DFT results

At the PET-MAD-S 1.6 (machine-learned potential) level, ordered Ga0.5Al0.5N in R3m, rhombohedral (under biaxial strain of +1% in the (11-20) plane) shows a volume of 11 Å³/atom.
According to r2SCAN+rVV10, half-Heusler ScPdSb has a volume of 21 Å³/atom.
At the MACE-MPA-0+D3(BJ) (machine-learned potential) level, InScO3 in R32 shows a volume of 12 Å³/atom.
According to rigid-ion Morse (force field), MgCoO2 in P3m1 (remark: not the ground state) has a volume of 12 Å³/atom.